Simulation summary

Q: What does PBEsol on r2SCAN geometries give for amorphous Ta75Si25 with one Ta atom replaced by W (avg. over sites) (remark: not checked against measurements; a learned potential made the glass; sites were chosen for an easy hop of the host's atom)?
A: The binding energy to a neighbouring Ta vacancy (positive if they attract) is -0.12 eV, the barrier to hop into a neighbouring Ta vacancy is 0.84 eV and the activation energy of the vacancy hop relative to Ta's own (barrier difference less binding) is 0.56 eV.

Task: estimate the r²SCAN result for Cl diffusing interstitially in anatase TiO2 (path: the lowest for long-range travel within one plane, charge -1) (remark: a rival form or path lies close; not checked against measurements).
Answer: lowest principal value of the saddle's elastic dipole less the ground state's orientation average (positive if it expands the crystal) -10.6 eV, middle principal value of the saddle's elastic dipole less the ground state's orientation average (positive if it expands the crystal) -4.5 eV and highest principal value of the saddle's elastic dipole less the ground state's orientation average (positive if it expands the crystal) 3.4 eV

Task: estimate the ωB97M-V/SMD//B3LYP-D4 result for the second intermediate in the aqueous cleavage of the Zr-O bond of Zr(OH)3-OZr(OH)3 (a cluster model of ZrO2) by two HF (3 further explicit waters, etchant at 1 mol/L, its parts already together, a path on which the metal first binds the new group; at this point: with the bond whole and a new group other than water on the metal).
Answer: Zr-O Wiberg bond order (bond to the leaving group) 0.46, intrinsic atomic orbital charge on the central Zr 1.83 e and intrinsic atomic orbital charge on the leaving O -0.82 e

Task: estimate the a collision-limit estimate on ωB97M(2)//PBE0-D3(BJ) result for the gas-phase reaction SiMe(NMe2)3 → SiMe(NMe2)2 + NMe2 (remark: not checked against measurements).
Answer: log10 of an upper bound on the high-pressure rate constant in s⁻¹ (200 °C) -25.1, log10 of an upper bound on the high-pressure rate constant in s⁻¹ (300 °C) -17.1 and log10 of an upper bound on the high-pressure rate constant in s⁻¹ (400 °C) -11.5

Task: estimate the GGA-PBEsol result for the hcp Ru(10-10) / hcp Ru(10-10) interface with 15.6 O atoms per nm² inserted (written bottom/top, parallel close-packed rows) (remark: the same calculation in r2SCAN missed its lab check; an idealized interface).
Answer: work of separation (at the weakest cut) 1.69 J/m²

Q: What does transition-state theory on HSE06-D3(BJ)//r2SCAN+rVV10 give for the reaction N-H* + Ru(EtCp)2 → N-Ru(EtCp)* + EtCpH (Ru(EtCp)2 = bis(ethylcyclopentadienyl)ruthenium) at a full inhibitor layer of methanesulfonic acid (bound by MeSO3H + NH2* → CH3SO3* + NH3; 3.4 per nm²), less one molecule per cell, on amorphous Si3N4 with 4.3×10¹⁴ cm⁻² NH2 and 4.3×10¹⁴ cm⁻² NH (surface cell area 1.16 nm², p = 10 Pa) (remark: not checked against measurements; a spectator ligand has slipped on or left its metal; an unconfirmed saddle; its edge-sharing tetrahedra may be unusually reactive; one patch of a glass that a learned potential made; the slab has a lower form; with estimated vibrations)?
A: The Arrhenius activation energy of the reaction from the adsorbed state (250 °C) is 3.52 eV, the log10 of the rate constant of the reaction from the adsorbed state in s⁻¹ (250 °C) is -21.0, the log10 of the reverse rate constant in s⁻¹ (250 °C) is 0.4 and the log10 of the reaction probability per collision (250 °C) is -30.8.

Q: What does DFT-LDA give for the polar Pca2₁ phase of Hf0.5Zr0.5O2 with 3.12 cat.% Sr and compensating vacancies on 1.56% of O sites (coherently strained (111) film, +2% biaxial, disorder represented by one Zr16Hf15SrO63 quasirandom cell, single ferroelectric domain, 1-axis long, 3-axis parallel to the fluorite-referenced polarization) (remark: not checked against measurements)?
A: The elastic constant C11 is 337 GPa, the elastic constant C22 is 372 GPa, the elastic constant C33 is 370 GPa, the elastic constant C23 is 121 GPa, the elastic constant C13 is 109 GPa and the elastic constant C12 is 135 GPa.

Q: What does B3LYP-D4/C-PCM with no outer waters give for [Hf(HO2)2(O2)(OH)2]2- (solvent: water) (distorted pentagonal bipyramidal, singlet, ligand bound by 4 O and 1 OH, protonated at O and coordinated O; ligand, in any protonation state: peroxide)?
A: The O-H bond length of the most positive H is 0.975 Å, the zero-point energy is 163.0 kJ/mol and the coordination number of Hf is 7.

Q: What does harmonic transition-state theory on RPBE//rev-vdW-DF2 give for the surface step AlH3* + CuCl* → AlH3Cl* + Cu* on the aluminum-terminated (001) face of θ-CuAl2 (remark: the surface itself rearranges; the saddle is only one stage's, and another may be higher; DFT didn't follow the whole path)?
A: The log10 of the backward rate constant in s⁻¹ (300 °C, per site at unit coverages) is 9.8.

Q: What does r²SCAN give for an Al substitutional on Si (AlSi) in 3C-SiC (net charge -1 e)?
A: The displacement of Al from the lattice site is 0.00 Å.

Task: estimate the ωB97X-D3(BJ) result for gaseous Zn(OSiMe3)2⁺ (doublet, cation of: bis(trimethylsiloxo)zinc).
Answer: zero-point energy 6.227 eV

Q: What does HSE give for B2 AgCd (remark: not checked against measurements; the lattice has imaginary phonons at 295 K in one or more functionals)?
A: The Fermi surface area summed over both spins is 33.4 Å⁻², the mean Fermi velocity is 17.4 ×10⁵ m/s and the density of states at the Fermi level is 0.226 states/(eV atom).

Task: estimate the transition-state theory on r2SCAN+rVV10 result for the reaction Si-C + H2O → Si-OH + H-C of one molecule with one Si-C bond in amorphous SiBCN with 8% H (modelled as Si28B24N54C8H10) (at one 1.82 Å bond picked for a low transition state, with the attacked Si bonded to 3 N and 1 C, and the leaving C to 1 B and 2 Si at angles of 106° and 133° to the bond) (remark: not checked against measurements; the glass is a bond-switching model; other bonds change too; this glass's gap and easiest reactions may be those of defects; the attacked bond doesn't fully break; counted from a lower form of the glass; no tunnelling or back reaction).
Answer: log10 of the rate per bond in s⁻¹ (in equilibrium with the gas at 1 bar, 400 °C) 5.3 and log10 of the rate per bond in s⁻¹ (in equilibrium with the gas at 1 bar, 900 °C) 5.5

Q: What does ωB97M-V//ωB97X-D3(BJ) give for the gas-phase dissociative electron attachment e⁻ + POI2 → POI + I⁻ (remark: not checked against measurements)?
A: The thermochemical threshold energy at 0 K is -2.47 eV.

Task: estimate the r2SCAN+rVV10 result for a free-standing (01-11) film of 6 cation layers cut from hexagonal (P-3m1) La2O3 (2×1 slab supercell, top and bottom each binding 1 NH3 per 55 Å² cell, (hkl) in the 3.9 × 3.9 × 6.1 Å setting) (remark: not checked against measurements).
Answer: surface energy (mean of both faces, relative to the crystal and free NH3 at 0 K) 0.68 J/m2, energy relative to the bulk hexagonal (P-3m1) phase and free NH3 at 0 K 193.3 meV per cation and energy change from the bare film (per NH3 taken up, negative if favorable) -0.864 eV

Task: estimate the rev-vdW-DF2//r2SCAN+rVV10 result for EtI adsorbed on hydroxylated α-Al2O3(0001), with 15.3 bridging OH per nm² (associative (non-dissociative) adsorption at 0.73 nm⁻²) (remark: not checked against measurements).
Answer: adsorption energy (negative if bound) -0.48 eV

Task: estimate the scalar-relativistic r2SCAN result for a neutral Mg atom interacting with a neutral Ca atom in vacuum (lowest-energy electronic state found).
Answer: energy of the next electron configuration found above the lowest (1.4 Å apart) 0.85 eV, energy of the next electron configuration found above the lowest (1.5 Å apart) 0.88 eV, energy of the next electron configuration found above the lowest (1.6 Å apart) 0.83 eV, energy of the next electron configuration found above the lowest (1.8 Å apart) 0.61 eV, energy of the next electron configuration found above the lowest (2 Å apart) 0.29 eV and energy of the next electron configuration found above the lowest (2.2 Å apart) 0.05 eV

Task: estimate the rev-vdW-DF2 result for the reaction Ti(CH3)* + H* → Ti* + CH4* on Si-terminated TiSi(210) (axes b < c < a) (remark: this method missed its lab check; the saddle is only one stage's, and another may be higher; DFT didn't follow the whole path).
Answer: activation barrier from the separately adsorbed reactants 0.53 eV

Task: estimate the binary-encounter-Bethe (BEB) theory on Hartree-Fock orbitals with an ωB97M-V threshold result for gaseous CFBr3 (name: tribromofluoromethane) (remark: not checked against measurements).
Answer: electron-impact ionization rate coefficient (Maxwellian electrons, kT = 2 eV) 2.9e-16 m³/s, electron-impact ionization rate coefficient (Maxwellian electrons, kT = 3 eV) 2.6e-15 m³/s, electron-impact ionization rate coefficient (Maxwellian electrons, kT = 5 eV) 1.8e-14 m³/s and electron-impact ionization rate coefficient (Maxwellian electrons, kT = 10 eV) 9.5e-14 m³/s

Q: What does HSE06 on r2SCAN geometries give for a Ga atom (neighbours O at 1.89, 1.95, 1.98, 2.03 and 2.05 Å; nearest metal Ga at 3.02 Å; 1.79 Å from the defect) at an O vacancy (charge +1; the missing O was bonded to 1 In and 3 Ga; nearest metals Ga at 1.8 Å, Ga at 1.8 Å, Ga at 2.3 Å, In at 2.8 Å and Ga at 3.1 Å) in a-In-Ga-O (cation ratio In:Ga = 1:2) (remark: not checked against measurements; a learned potential made the glass; this method's Ga and In couplings were 30 to 70% too small in two measured radicals; the isotropic part lacks core polarization; this form is never the stable one in HSE06)?
A: The isotropic ⁶⁹Ga hyperfine coupling is 344 MHz, the principal ⁶⁹Ga hyperfine value (smallest in size) is 325 MHz, the principal ⁶⁹Ga hyperfine value (middle in size) is 325 MHz and the principal ⁶⁹Ga hyperfine value (largest in size) is 381 MHz.

Task: estimate the harmonic transition-state theory on r2SCAN+rVV10//rev-vdW-DF2 result for surface decomposition of SiHN(CH3)2* to SiN(CH3)2* + H* on the Si termination of tetragonal-phase MoSi2(112) (remark: the same calculation in rev-vdW-DF2 missed its lab check on barriers; a lower path, on which other bonds change too, may exist; the barrier may be too low, as DFT didn't follow the whole path).
Answer: log10 of the backward rate constant in s⁻¹ (300 °C, per site at unit coverages) 7.1

Task: estimate the r²SCAN result for an O atom (bonded to 2 In and 2 Zn; 3.53 Å from the defect) at an O vacancy (charge 0; the missing O was bonded to 1 In and 3 Zn; nearest metals In at 1.5 Å, Zn at 1.7 Å, Zn at 2.4 Å, Zn at 2.4 Å and In at 3.4 Å) in amorphous In-Zn oxide (In:Zn = 1:1) (remark: such values missed their lab check; a learned potential made the glass).
Answer: quadrupole coupling C_Q of ¹⁷O 2.43 MHz and field-gradient asymmetry η 0.29

Q: What does r²SCAN give for interstitial H in amorphous In-Sn-Zn-O with an In:Sn:Zn atomic ratio of 1:1:1 (q = -1, O–H configuration, O bonds to Zn/Sn/Zn of 1.97/2.21/2.42 Å, second-shortest H–O distance 1.82 Å) (remark: a learned potential made the glass; this method's wavenumbers just missed their lab check)?
A: The harmonic O-H stretch wavenumber is 3408 cm-1, the O-H bond length is 0.981 Å and the Bader charge of H is 0.58 e.

Task: estimate the B2GP-PLYP-D3(BJ)//ωB97X-D3(BJ) result for the gas-phase dissociative electron attachment e⁻ + Cu(acac)(NCMe) → Cu(NCMe)⁻ (as loosely held pieces) + acac (NCMe: acetonitrile, acac: acetylacetonato) (remark: not checked against measurements).
Answer: thermochemical threshold energy at 0 K 3.25 eV

Task: estimate the r2SCAN+rVV10 result for RuCp2 adsorbed on amorphous SiO2 with 2.1 OSiMe3 and 2.1 OH per nm² (associative (non-dissociative) adsorption at 0.69 nm⁻²) (remark: distant slab atoms move, so it may depend on the cell's size; one small patch, and a learned potential made the glass; the surface is metastable, as it has a lower form).
Answer: net Bader charge on the adsorbate 0.06 e and vacuum level shift on adsorption -0.46 eV

Q: What does optB88-vdW//rev-vdW-DF2 give for the dissociation step *Al(CH3)F → *AlF + *CH3 on the (110) facet of IrAl terminated by both Al and Ir (remark: this method puts whole depositions too far uphill)?
A: The reaction energy (each species adsorbed separately) is 0.15 eV.

Task: estimate the PBE0-D3(BJ)/SMD//B3LYP-D4 result for the aqueous reaction C6H18O3Si3 (SMILES C[Si]1(C)O[Si](C)(C)O[Si](C)(C)O1) + H2O → Si(OH)(CH3)2(OSi(CH3)2(OSi(OH)(CH3)2)) (pure water as a continuum only, non-dissociated solutes at 1 mol/L) (remark: checked against only a few measurements).
Answer: Gibbs energy of reaction at 25 °C 16.5 kJ/mol

Task: estimate the GGA-PBEsol result for random substitution of nitrogen by carbon in TiN [#225] (2.9 defects per 100 lattice sites, i.e. 6% of the N sublattice).
Answer: shortest distance from C to the nearest C 2.98 Å, shortest distance from C to the nearest N 2.98 Å, shortest distance from C to the nearest Ti 2.09 Å, shortest distance from N to the nearest N 2.96 Å, shortest distance from N to the nearest Ti 2.09 Å and shortest distance from Ti to the nearest Ti 2.95 Å

Q: What does r2SCAN + Boltzmann transport with a constant mean free path give for BaRh2Ge2 [#139] (at the r2SCAN equilibrium geometry) (remark: not checked against measurements)?
A: The transverse orbital magnetoresistance Δρ/ρ (averaged over three axes, with field times mean free path at 100 T nm) is 0.86 %, the transverse orbital magnetoresistance Δρ/ρ (averaged over three axes, with field times mean free path at 1000 T nm) is 20 %, the longitudinal orbital magnetoresistance Δρ/ρ (averaged over three axes, with field times mean free path at 100 T nm) is 0.22 % and the longitudinal orbital magnetoresistance Δρ/ρ (averaged over three axes, with field times mean free path at 1000 T nm) is 5.5 %.

Task: estimate the r2SCAN+rVV10 result for free-standing HfO2(111) (rhombohedral R3 parent phase, thickness of 5 cation layers) (indexed with a = 5.1 Å, b = 5.1 Å, c = 5.1 Å, no adsorbates, positive and negative faces defined by the polarization of the unrelaxed slab) (remark: this method missed its lab check; the film left that phase as it relaxed, and what it became depends on the search).
Answer: change from the bulk in the spacing between cation layers 1 and 2 (counted from the polarization's positive face) -1.4 %, change from the bulk in the spacing between cation layers 2 and 3 (counted from the polarization's positive face) -0.9 %, change from the bulk in the spacing between cation layers 3 and 4 (counted from the polarization's positive face) -0.9 % and change from the bulk in the spacing between cation layers 4 and 5 (counted from the polarization's positive face) -1.3 %

Q: What does harmonic transition-state theory on optB88-vdW//rev-vdW-DF2 give for the reaction W(N(CH3)2)2* + H* → W(N(CH3)2)* + HN(CH3)2* on W(110) (remark: the same calculation in rev-vdW-DF2 missed its lab check on barriers; no saddle was found on the path)?
A: The log10 of the forward rate constant in s⁻¹ (200 °C, per site at unit coverages) is -9.3, the log10 of the forward rate constant in s⁻¹ (300 °C, per site at unit coverages) is -5.1, the log10 of the forward rate constant in s⁻¹ (400 °C, per site at unit coverages) is -2.1 and the log10 of the backward rate constant in s⁻¹ (300 °C, per site at unit coverages) is 9.0.

Task: estimate the DD-r2SCAN result for the As-B pair (AsN–BGa) in wurtzite GaN (most stable geometry for each charge state) (remark: not checked against measurements).
Answer: relaxation volume (charge +2, Fermi level at the valence band top) 8.0 Å³, relaxation volume (charge +2, Fermi level at the conduction band bottom) 20.0 Å³, slope of the formation energy with tensile biaxial strain in the (001) plane (charge +2, Fermi level at the valence band top) -175 meV/%, slope of the formation energy with tensile strain under uniaxial stress along [100] (charge +2, Fermi level at the valence band top, minimum over orientations) -150 meV/% and slope of the formation energy with tensile strain under uniaxial stress along [100] (charge +2, Fermi level at the valence band top, maximum over orientations) 18 meV/%